DFT results

crystal	case	functional	remark	Hf 4f7/2 core-level shift with respect to the substrate line [eV]
OH-terminated m-HfO₂(1̄11) (terminal OH: 2.3 nm⁻², bridging OH: 2.3 nm⁻²)	surface Hf atom (bonded to 6 O, and to S of the adsorbate; 1.8 Å below the adsorbate-free surface's top heavy atom) beside intact adsorbed MeSH, adsorbate coverage of 0.76 per nm²	PBEsol ΔSCF on r2SCAN+rVV10 geometries	its lab check passed, but had no case like this; less sure for a transition metal in a compound	0.10